Calculated properties

With rVV10, we obtain for ordered In₀.₂₅Ga₀.₅Al₀.₂₅Sb (I4̄2m, No. 121) a bulk modulus of 43 GPa.
Calculations on PbAt₂ (P6₃mc, No. 186) with rVV10 yield a bulk modulus of 18 GPa.
Calculations on BaLa₂O₄ (Fd3̄m, No. 227) with HSE yield a bulk modulus of 94 GPa.
With PET-MAD-S 1.6 (machine-learned potential), we obtain for Cs2TeI4 (I4/mmm) a bulk modulus of 7 GPa.